Computed values

r²SCAN run on amorphous InGaZnO4 (cooled at 270 K/ps), O atom (bonded to 3 In and 1 Zn; 2.76 Å from the defect) at interstitial H (charge -1; as H on metal; nearest metals Zn at 1.6 Å, In at 1.9 Å, Zn at 2.9 Å, In at 3.1 Å and Ga at 3.2 Å) (remark: not checked against measurements; a learned potential made the glass; usually not the lowest form at this charge; without the cell's charged background, about 0.2 eV higher per unit of positive charge; with the core hole its sign may differ) finished: O 1s BE shift (initial state only) vs. mean O BE of the defect-free film = 0.11 eV, initial-state O 1s core-level binding energy shift relative to the same atom in the defect-free structure = -0.27 eV